Relaxed structures from a DFT study of Ru(acac)2(CO)2 adsorbed on Ru(0001) precovered with 7.5 O per nm²

They can include metastable forms and reference structures, such as a clean host or a free molecule. Learned potentials proposed many of the starting structures, and made any amorphous part.

A slab (C12H14O18Ru101), relaxed in rev-vdW-DF2 with the first 50 atoms held:
145
Lattice="13.5531 0 0 -6.7765 11.7373 0 0 0 27.5" pbc="T T F"
Ru 0 1.565 6
Ru 2.711 1.565 6
Ru 5.421 1.565 6
Ru 8.132 1.565 6
Ru 10.842 1.565 6
Ru -1.355 3.912 6
Ru 1.355 3.912 6
Ru 4.066 3.912 6
Ru 6.777 3.912 6
Ru 9.487 3.912 6
Ru -2.711 6.26 6
Ru 0 6.26 6
Ru 2.711 6.26 6
Ru 5.421 6.26 6
Ru 8.132 6.26 6
Ru -4.066 8.607 6
Ru -1.355 8.607 6
Ru 1.355 8.607 6
Ru 4.066 8.607 6
Ru 6.776 8.607 6
Ru -5.421 10.955 6
Ru -2.711 10.955 6
Ru 0 10.955 6
Ru 2.711 10.955 6
Ru 5.421 10.955 6
Ru 1.355 0.782 8.138
Ru 4.066 0.782 8.138
Ru 6.777 0.782 8.138
Ru 9.487 0.782 8.138
Ru 12.198 0.782 8.138
Ru 0 3.13 8.138
Ru 2.711 3.13 8.138
Ru 5.421 3.13 8.138
Ru 8.132 3.13 8.138
Ru 10.843 3.13 8.138
Ru -1.355 5.477 8.138
Ru 1.355 5.477 8.138
Ru 4.066 5.477 8.138
Ru 6.777 5.477 8.138
Ru 9.487 5.477 8.138
Ru -2.711 7.825 8.138
Ru 0 7.825 8.138
Ru 2.711 7.825 8.138
Ru 5.421 7.825 8.138
Ru 8.132 7.825 8.138
Ru -4.066 10.172 8.138
Ru -1.355 10.172 8.138
Ru 1.355 10.172 8.138
Ru 4.066 10.172 8.138
Ru 6.777 10.172 8.138
Ru 8.123 6.256 10.246
Ru -1.352 8.613 10.243
Ru -2.703 10.956 10.249
Ru 0.001 1.558 10.257
Ru 2.705 1.556 10.287
Ru 5.423 1.568 10.266
Ru 8.135 1.571 10.257
Ru 10.836 1.563 10.293
Ru -1.357 3.909 10.266
Ru 1.352 3.91 10.311
Ru 4.086 3.91 10.278
Ru 6.781 3.922 10.275
Ru 9.489 3.921 10.28
Ru 5.425 6.241 10.259
Ru -2.704 6.252 10.274
Ru 0.001 6.254 10.268
Ru 2.712 6.25 10.257
Ru -4.053 8.615 10.323
Ru 1.361 8.59 10.31
Ru 4.064 8.61 10.256
Ru 6.767 8.61 10.328
Ru -5.42 10.949 10.263
Ru -0.008 10.942 10.274
Ru 2.726 10.961 10.299
Ru 5.419 10.951 10.255
Ru 4.066 0.797 12.344
Ru 6.775 0.763 12.297
Ru 2.726 3.113 12.348
Ru 8.138 3.152 12.348
Ru 1.37 0.799 12.446
Ru 9.461 0.817 12.412
Ru 12.161 0.769 12.431
Ru 0.024 3.116 12.427
Ru 10.808 3.117 12.377
Ru 4.079 5.445 12.407
Ru 1.367 5.454 12.416
Ru 6.762 5.468 12.407
Ru 9.47 5.484 12.399
Ru 2.693 7.837 12.433
Ru -2.708 7.854 12.444
Ru 0.013 7.857 12.431
Ru 8.134 7.87 12.393
Ru -4.1 10.146 12.438
Ru -1.319 10.145 12.394
Ru 1.358 10.159 12.362
Ru 4.059 10.179 12.409
Ru 5.439 3.063 12.495
Ru -1.353 5.451 12.483
Ru 5.417 7.849 12.452
Ru 6.805 10.12 12.475
O 8.118 6.295 13.629
O -2.669 11.031 13.605
O 0.014 1.583 13.669
O -1.388 3.823 13.656
O 2.715 6.197 13.652
O 5.429 6.214 13.658
O -2.767 6.255 13.663
O 0.058 6.26 13.667
O -1.317 8.652 13.711
O 4.005 8.653 13.688
O -5.392 10.94 13.706
O 5.374 10.954 13.677
C 4.473 2.976 14.18
H 1.099 9.654 14.229
O 6.865 0.614 14.38
C 8.142 0.171 14.453
O 3.31 3.11 14.533
O 8.026 3.152 14.468
C 9.257 1.06 14.628
C 9.157 2.489 14.744
C 1.491 10.486 14.917
H 10.163 0.62 15.056
Ru 6.163 2.449 15.238
H 2.516 10.214 15.194
H 10.194 4.292 15.326
H 11.122 2.784 15.614
C 10.123 3.235 15.608
H 0.791 10.344 15.761
O 4.66 1.308 16.018
C 5.766 4.02 16.122
H -3.085 10.469 16.099
H 9.693 3.181 16.627
O 5.565 4.989 16.715
O 7.398 1.837 16.781
H -4.066 11.736 16.845
C 4.825 0.352 16.853
C -3.132 11.168 16.952
C 5.976 0.116 17.63
C 7.147 0.873 17.599
H -3.132 10.593 17.886
H 9.189 0.365 17.997
H -0.849 11.035 18.346
C 8.267 0.581 18.56
H 8.465 1.472 19.173
H 1.261 11.472 19.216

A slab (C12H14O18Ru101), relaxed in rev-vdW-DF2 with the first 50 atoms held:
145
Lattice="13.5531 0 0 -6.7765 11.7373 0 0 0 27.5" pbc="T T F"
Ru 0 1.565 6
Ru 2.711 1.565 6
Ru 5.421 1.565 6
Ru 8.132 1.565 6
Ru 10.842 1.565 6
Ru -1.355 3.912 6
Ru 1.355 3.912 6
Ru 4.066 3.912 6
Ru 6.777 3.912 6
Ru 9.487 3.912 6
Ru -2.711 6.26 6
Ru 0 6.26 6
Ru 2.711 6.26 6
Ru 5.421 6.26 6
Ru 8.132 6.26 6
Ru -4.066 8.607 6
Ru -1.355 8.607 6
Ru 1.355 8.607 6
Ru 4.066 8.607 6
Ru 6.776 8.607 6
Ru -5.421 10.955 6
Ru -2.711 10.955 6
Ru 0 10.955 6
Ru 2.711 10.955 6
Ru 5.421 10.955 6
Ru 1.355 0.782 8.138
Ru 4.066 0.782 8.138
Ru 6.777 0.782 8.138
Ru 9.487 0.782 8.138
Ru 12.198 0.782 8.138
Ru 0 3.13 8.138
Ru 2.711 3.13 8.138
Ru 5.421 3.13 8.138
Ru 8.132 3.13 8.138
Ru 10.843 3.13 8.138
Ru -1.355 5.477 8.138
Ru 1.355 5.477 8.138
Ru 4.066 5.477 8.138
Ru 6.777 5.477 8.138
Ru 9.487 5.477 8.138
Ru -2.711 7.825 8.138
Ru 0 7.825 8.138
Ru 2.711 7.825 8.138
Ru 5.421 7.825 8.138
Ru 8.132 7.825 8.138
Ru -4.066 10.172 8.138
Ru -1.355 10.172 8.138
Ru 1.355 10.172 8.138
Ru 4.066 10.172 8.138
Ru 6.777 10.172 8.138
Ru -2.717 6.256 10.248
Ru -5.428 10.953 10.249
Ru -0.002 1.562 10.279
Ru 2.702 1.555 10.256
Ru 5.405 1.574 10.319
Ru 8.132 1.571 10.264
Ru 10.841 1.569 10.253
Ru -1.349 3.924 10.272
Ru 1.357 3.909 10.293
Ru 4.074 3.914 10.282
Ru 6.791 3.898 10.307
Ru 9.492 3.923 10.266
Ru 5.418 6.248 10.273
Ru 8.136 6.239 10.261
Ru -0.005 6.255 10.256
Ru 2.718 6.261 10.261
Ru -4.075 8.608 10.327
Ru -1.345 8.616 10.327
Ru 1.357 8.611 10.253
Ru 4.069 8.594 10.306
Ru 6.773 8.611 10.253
Ru -2.711 10.95 10.263
Ru 2.703 10.94 10.275
Ru 0.002 10.958 10.253
Ru 5.43 10.957 10.293
Ru 6.774 0.805 12.35
Ru 9.492 0.759 12.299
Ru 0 3.137 12.334
Ru 10.85 3.15 12.331
Ru 1.314 0.795 12.418
Ru 12.18 0.805 12.397
Ru 2.649 3.096 12.394
Ru 1.339 5.44 12.427
Ru -1.346 5.464 12.391
Ru 4.054 5.498 12.449
Ru 6.81 5.459 12.425
Ru 9.476 5.465 12.409
Ru 5.409 7.841 12.427
Ru 8.13 7.846 12.45
Ru -2.71 7.872 12.396
Ru 2.716 7.859 12.441
Ru -1.396 10.149 12.444
Ru 1.384 10.152 12.392
Ru 4.068 10.159 12.37
Ru 6.768 10.174 12.395
Ru 4.056 0.771 12.474
Ru 5.476 3.077 12.464
Ru 8.173 3.057 12.513
Ru -0.003 7.85 12.456
Ru -4.036 10.117 12.472
O 4.022 3.863 13.577
O -2.703 6.285 13.612
O 0.04 11.037 13.61
O 2.631 1.592 13.688
O -0.024 6.201 13.666
O 8.161 6.225 13.675
O 2.682 6.263 13.662
O 5.44 6.253 13.652
O 1.386 8.661 13.709
O 6.721 8.659 13.686
O -2.695 10.919 13.728
O -5.481 10.965 13.655
H 3.841 9.572 14.208
C 7.364 2.903 14.268
C 10.886 0.092 14.448
O 9.628 0.587 14.39
O 10.898 3.115 14.439
C 12.032 0.943 14.588
C 12.021 2.377 14.569
O 6.212 2.971 14.646
H -0.316 4.152 14.921
C 4.198 10.408 14.915
H 12.937 0.483 14.997
H 0.573 2.587 15.11
C -0.392 3.101 15.235
H 5.21 10.124 15.228
Ru 9.08 2.442 15.277
H 3.464 10.27 15.729
C 8.739 4.042 16.14
O 7.607 1.339 16.171
H -0.638 3.112 16.315
H -0.22 10.584 16.256
O 8.565 5.029 16.712
O 10.378 1.845 16.773
C 7.807 0.385 16.999
H 5.699 0.068 17.202
C -0.154 11.213 17.16
C 10.166 0.895 17.617
C 8.995 0.142 17.715
H 12.225 0.389 17.923
H -0.068 10.57 18.043
H 2.203 11.068 18.441
C 11.332 0.613 18.526
H 11.559 1.512 19.117
H 4.357 11.513 19.204

A slab (C12H14O18Ru101), relaxed in rev-vdW-DF2 with the first 50 atoms held:
145
Lattice="13.5531 0 0 -6.7765 11.7373 0 0 0 27.5" pbc="T T F"
Ru 0 1.565 6
Ru 2.711 1.565 6
Ru 5.421 1.565 6
Ru 8.132 1.565 6
Ru 10.842 1.565 6
Ru -1.355 3.912 6
Ru 1.355 3.912 6
Ru 4.066 3.912 6
Ru 6.777 3.912 6
Ru 9.487 3.912 6
Ru -2.711 6.26 6
Ru 0 6.26 6
Ru 2.711 6.26 6
Ru 5.421 6.26 6
Ru 8.132 6.26 6
Ru -4.066 8.607 6
Ru -1.355 8.607 6
Ru 1.355 8.607 6
Ru 4.066 8.607 6
Ru 6.776 8.607 6
Ru -5.421 10.955 6
Ru -2.711 10.955 6
Ru 0 10.955 6
Ru 2.711 10.955 6
Ru 5.421 10.955 6
Ru 1.355 0.782 8.138
Ru 4.066 0.782 8.138
Ru 6.777 0.782 8.138
Ru 9.487 0.782 8.138
Ru 12.198 0.782 8.138
Ru 0 3.13 8.138
Ru 2.711 3.13 8.138
Ru 5.421 3.13 8.138
Ru 8.132 3.13 8.138
Ru 10.843 3.13 8.138
Ru -1.355 5.477 8.138
Ru 1.355 5.477 8.138
Ru 4.066 5.477 8.138
Ru 6.777 5.477 8.138
Ru 9.487 5.477 8.138
Ru -2.711 7.825 8.138
Ru 0 7.825 8.138
Ru 2.711 7.825 8.138
Ru 5.421 7.825 8.138
Ru 8.132 7.825 8.138
Ru -4.066 10.172 8.138
Ru -1.355 10.172 8.138
Ru 1.355 10.172 8.138
Ru 4.066 10.172 8.138
Ru 6.777 10.172 8.138
Ru 2.719 6.248 10.249
Ru -0.002 1.558 10.285
Ru 2.706 1.561 10.25
Ru 5.415 1.563 10.282
Ru 8.132 1.57 10.263
Ru 10.842 1.57 10.258
Ru -1.351 3.921 10.269
Ru 1.361 3.914 10.281
Ru 4.07 3.917 10.285
Ru 6.799 3.914 10.273
Ru 9.494 3.92 10.269
Ru 8.136 6.246 10.257
Ru -2.719 6.255 10.251
Ru 0.002 6.262 10.273
Ru 5.422 6.251 10.259
Ru -1.344 8.611 10.3
Ru 1.35 8.603 10.264
Ru 4.074 8.589 10.308
Ru 6.777 8.618 10.255
Ru 2.704 10.941 10.27
Ru -5.428 10.962 10.257
Ru -2.71 10.96 10.275
Ru -0.003 10.956 10.264
Ru 5.432 10.961 10.298
Ru -4.064 8.611 10.362
Ru 6.779 0.792 12.339
Ru 9.479 0.759 12.296
Ru -0.002 3.141 12.316
Ru 5.447 3.123 12.338
Ru 10.843 3.152 12.346
Ru 1.305 0.809 12.429
Ru 4.077 0.822 12.445
Ru 12.169 0.813 12.408
Ru 2.712 3.164 12.353
Ru -1.344 5.439 12.399
Ru 1.366 5.409 12.428
Ru 4.056 5.429 12.415
Ru 6.8 5.449 12.405
Ru 9.475 5.462 12.402
Ru 5.414 7.843 12.424
Ru 2.717 7.857 12.425
Ru 1.41 10.157 12.403
Ru 4.066 10.151 12.363
Ru 6.77 10.188 12.411
Ru 8.159 3.065 12.493
Ru -2.722 7.846 12.462
Ru 8.142 7.846 12.46
Ru -4.071 10.165 12.479
Ru -1.386 10.19 12.508
Ru 0.009 7.835 12.562
O 2.681 1.707 13.649
O -2.715 6.181 13.643
O 5.412 6.198 13.631
O 0.094 11.076 13.642
O 0.011 6.109 13.688
O 2.727 6.216 13.651
O 8.145 6.216 13.668
O -1.422 8.616 13.742
O 1.476 8.677 13.741
O 6.726 8.654 13.687
O -5.492 10.995 13.687
O -2.733 11.02 13.709
C 7.201 2.977 14.177
H 3.833 9.603 14.223
O 9.565 0.591 14.382
C 10.83 0.124 14.462
O 6.039 3.113 14.531
O 10.768 3.138 14.468
C 11.958 0.997 14.605
C 11.899 2.431 14.617
C 4.17 10.442 14.93
H 12.868 0.559 15.026
H -0.523 4.244 15.016
H 0.458 2.725 15.078
Ru 8.905 2.447 15.233
H 5.187 10.183 15.247
C -0.527 3.178 15.275
H 3.436 10.29 15.742
O 7.395 1.329 16.031
C 8.527 4.027 16.109
H -0.346 10.475 16.141
H -0.717 3.107 16.364
O 8.334 5 16.698
O 10.152 1.838 16.763
H 5.448 0.023 16.851
C 7.562 0.374 16.866
C -0.397 11.194 16.977
C 8.719 0.134 17.634
C 9.896 0.883 17.591
H -0.404 10.639 17.923
H 11.938 0.373 17.986
H 1.894 11.058 18.356
C 11.018 0.591 18.55
H 11.219 1.485 19.16
H 4.012 11.485 19.21

A slab (C12H14O18Ru101), relaxed in rev-vdW-DF2 with the first 50 atoms held:
145
Lattice="13.5531 0 0 -6.7765 11.7373 0 0 0 27.5" pbc="T T F"
Ru 0 1.565 6
Ru 2.711 1.565 6
Ru 5.421 1.565 6
Ru 8.132 1.565 6
Ru 10.842 1.565 6
Ru -1.355 3.912 6
Ru 1.355 3.912 6
Ru 4.066 3.912 6
Ru 6.777 3.912 6
Ru 9.487 3.912 6
Ru -2.711 6.26 6
Ru 0 6.26 6
Ru 2.711 6.26 6
Ru 5.421 6.26 6
Ru 8.132 6.26 6
Ru -4.066 8.607 6
Ru -1.355 8.607 6
Ru 1.355 8.607 6
Ru 4.066 8.607 6
Ru 6.776 8.607 6
Ru -5.421 10.955 6
Ru -2.711 10.955 6
Ru 0 10.955 6
Ru 2.711 10.955 6
Ru 5.421 10.955 6
Ru 1.355 0.782 8.138
Ru 4.066 0.782 8.138
Ru 6.777 0.782 8.138
Ru 9.487 0.782 8.138
Ru 12.198 0.782 8.138
Ru 0 3.13 8.138
Ru 2.711 3.13 8.138
Ru 5.421 3.13 8.138
Ru 8.132 3.13 8.138
Ru 10.843 3.13 8.138
Ru -1.355 5.477 8.138
Ru 1.355 5.477 8.138
Ru 4.066 5.477 8.138
Ru 6.777 5.477 8.138
Ru 9.487 5.477 8.138
Ru -2.711 7.825 8.138
Ru 0 7.825 8.138
Ru 2.711 7.825 8.138
Ru 5.421 7.825 8.138
Ru 8.132 7.825 8.138
Ru -4.066 10.172 8.138
Ru -1.355 10.172 8.138
Ru 1.355 10.172 8.138
Ru 4.066 10.172 8.138
Ru 6.777 10.172 8.138
Ru 8.122 6.266 10.233
Ru -5.414 10.946 10.244
Ru 0.003 1.544 10.311
Ru 2.711 1.565 10.252
Ru 5.434 1.558 10.277
Ru 8.127 1.555 10.289
Ru 10.847 1.567 10.26
Ru -1.377 3.926 10.283
Ru 1.374 3.923 10.315
Ru 4.068 3.909 10.252
Ru 6.771 3.907 10.286
Ru 9.499 3.895 10.253
Ru -2.689 6.273 10.282
Ru -0.006 6.256 10.26
Ru 2.71 6.262 10.256
Ru 5.411 6.261 10.255
Ru -4.057 8.599 10.29
Ru -1.363 8.606 10.274
Ru 1.364 8.597 10.32
Ru 4.059 8.614 10.255
Ru 6.779 8.61 10.283
Ru -2.698 10.945 10.323
Ru 5.428 10.948 10.258
Ru -0.001 10.968 10.267
Ru 2.728 10.957 10.316
Ru 9.478 5.424 12.265
Ru 6.789 5.484 12.339
Ru 1.355 0.804 12.413
Ru 9.52 0.766 12.426
Ru 12.222 0.777 12.402
Ru 0.038 3.104 12.351
Ru 2.679 3.143 12.444
Ru 5.429 3.156 12.439
Ru 8.154 3.202 12.413
Ru 4.106 5.444 12.398
Ru 1.364 5.466 12.402
Ru 0.023 7.816 12.416
Ru 5.442 7.81 12.35
Ru 8.107 7.801 12.409
Ru 1.412 10.138 12.396
Ru -4.057 10.165 12.366
Ru -1.379 10.167 12.429
Ru 6.819 10.153 12.403
Ru 4.08 0.753 12.458
Ru 6.78 0.773 12.478
Ru 10.857 3.146 12.483
Ru -1.365 5.464 12.478
Ru -2.793 7.776 12.472
Ru 2.71 7.876 12.451
Ru 4.031 10.149 12.454
O 8.177 1.633 13.628
O 2.739 6.266 13.624
O -1.396 8.597 13.628
O -5.359 10.935 13.641
O 5.446 10.931 13.637
O 10.883 1.534 13.675
O 2.664 1.573 13.673
O 5.424 1.58 13.682
O 4.076 3.938 13.685
O 0.041 6.259 13.659
O 4.164 8.552 13.685
O 0.08 10.858 13.653
C -1.465 3.988 13.938
O 8.629 4.637 14.128
C 7.456 5.405 14.393
O -3.445 7.002 14.401
O -0.476 3.42 14.453
C 7.666 6.848 14.531
C 8.882 7.583 14.601
H 6.805 7.369 14.963
Ru 10.502 4.947 15.056
H -3.793 9.484 15.14
H 6.406 3.686 15.177
C 6.564 4.746 15.418
H 5.581 5.236 15.452
C -4.604 8.816 15.462
H 8.006 9.376 15.464
C 10.567 3.309 15.915
O -1.362 5.691 15.897
H 7.04 4.814 16.41
H 0.083 7.973 16.443
H -4.371 8.494 16.492
O 10.554 2.349 16.551
O 9.406 5.621 16.648
H 0.835 6.415 16.815
C -1.304 6.446 16.924
C 0.033 7.101 17.117
C 9.877 6.264 17.665
C -2.363 6.702 17.819
H 0.181 7.444 18.148
H 7.96 7.013 18.266
C 8.846 6.548 18.723
H -2.135 7.298 18.701
H 8.518 5.599 19.173
H 9.237 7.202 19.51

A slab (C12H14O18Ru101), relaxed in rev-vdW-DF2 with the first 50 atoms held:
145
Lattice="13.5531 0 0 -6.7765 11.7373 0 0 0 27.5" pbc="T T F"
Ru 0 1.565 6
Ru 2.711 1.565 6
Ru 5.421 1.565 6
Ru 8.132 1.565 6
Ru 10.842 1.565 6
Ru -1.355 3.912 6
Ru 1.355 3.912 6
Ru 4.066 3.912 6
Ru 6.777 3.912 6
Ru 9.487 3.912 6
Ru -2.711 6.26 6
Ru 0 6.26 6
Ru 2.711 6.26 6
Ru 5.421 6.26 6
Ru 8.132 6.26 6
Ru -4.066 8.607 6
Ru -1.355 8.607 6
Ru 1.355 8.607 6
Ru 4.066 8.607 6
Ru 6.776 8.607 6
Ru -5.421 10.955 6
Ru -2.711 10.955 6
Ru 0 10.955 6
Ru 2.711 10.955 6
Ru 5.421 10.955 6
Ru 1.355 0.782 8.138
Ru 4.066 0.782 8.138
Ru 6.777 0.782 8.138
Ru 9.487 0.782 8.138
Ru 12.198 0.782 8.138
Ru 0 3.13 8.138
Ru 2.711 3.13 8.138
Ru 5.421 3.13 8.138
Ru 8.132 3.13 8.138
Ru 10.843 3.13 8.138
Ru -1.355 5.477 8.138
Ru 1.355 5.477 8.138
Ru 4.066 5.477 8.138
Ru 6.777 5.477 8.138
Ru 9.487 5.477 8.138
Ru -2.711 7.825 8.138
Ru 0 7.825 8.138
Ru 2.711 7.825 8.138
Ru 5.421 7.825 8.138
Ru 8.132 7.825 8.138
Ru -4.066 10.172 8.138
Ru -1.355 10.172 8.138
Ru 1.355 10.172 8.138
Ru 4.066 10.172 8.138
Ru 6.777 10.172 8.138
Ru 9.482 3.904 10.249
Ru 5.417 1.55 10.28
Ru 0.022 1.563 10.296
Ru 2.708 1.574 10.255
Ru 8.15 1.579 10.277
Ru 10.831 1.569 10.289
Ru -1.356 3.903 10.284
Ru 1.371 3.918 10.252
Ru 4.053 3.895 10.3
Ru 6.79 3.908 10.277
Ru 8.125 6.246 10.285
Ru -2.71 6.278 10.298
Ru 0.016 6.261 10.257
Ru 2.698 6.25 10.3
Ru 5.434 6.268 10.259
Ru -4.057 8.6 10.254
Ru -1.345 8.597 10.254
Ru 1.346 8.599 10.301
Ru 4.082 8.615 10.266
Ru 6.767 8.598 10.298
Ru -2.72 10.947 10.316
Ru 5.408 10.946 10.284
Ru -5.42 10.957 10.256
Ru -0.009 10.955 10.286
Ru 2.721 10.955 10.265
Ru 12.196 0.834 12.345
Ru 4.151 0.741 12.402
Ru 6.692 0.734 12.403
Ru 1.333 0.75 12.414
Ru 9.5 0.77 12.429
Ru -0.069 3.082 12.39
Ru 5.391 3.112 12.364
Ru 10.936 3.127 12.394
Ru 2.752 3.158 12.443
Ru 4.018 5.442 12.381
Ru -1.384 5.479 12.369
Ru 6.773 5.513 12.44
Ru 9.526 5.487 12.373
Ru -2.764 7.807 12.428
Ru 0.055 7.837 12.433
Ru 2.659 7.791 12.384
Ru 8.115 7.765 12.379
Ru -4.104 10.148 12.446
Ru 1.314 10.144 12.37
Ru 4.106 10.178 12.439
Ru 6.722 10.168 12.373
Ru -1.347 10.262 12.395
Ru 8.146 3.131 12.48
Ru 1.398 5.493 12.465
Ru 5.467 7.84 12.453
O 2.807 1.526 13.606
O 8.066 1.481 13.628
O 1.273 3.844 13.626
O 6.69 3.91 13.634
O -0.066 6.226 13.636
O 5.347 6.234 13.644
O 4.025 8.567 13.618
O -1.342 8.702 13.59
O 2.674 10.905 13.622
O 9.654 3.972 13.65
O -4.146 8.526 13.681
O -5.542 10.926 13.667
H 12.427 0.428 14.409
H 11.959 1.999 15.235
C 12.224 0.947 15.387
O 1.594 8.218 15.455
H 7.732 7.776 15.585
H -0.363 0.873 15.913
H 6.688 6.38 15.964
C 11.17 0.153 16.103
O 4.616 10.63 16.133
C 2.401 8.654 16.16
C 7.245 7.217 16.403
H 9.996 1.891 16.455
C 10.081 0.827 16.67
O 5.077 8.027 16.794
H 8.041 6.845 17.062
C 6.307 8.142 17.133
H 7.032 0.825 17.362
Ru 3.621 9.336 17.397
C 9.085 0.265 17.491
H 8.113 2.188 17.749
C 7.928 1.123 17.93
O 2.262 10.797 17.921
C 6.839 9.034 18.084
H 7.913 8.97 18.252
C 2.918 8.144 18.654
C 6.137 9.976 18.85
O 4.877 10.214 18.787
H 7.716 0.951 18.994
O 2.491 7.411 19.437
H 13.443 0.138 19.679
H -5.594 10.64 19.833
C 6.877 10.811 19.862
H 6.501 10.578 20.869
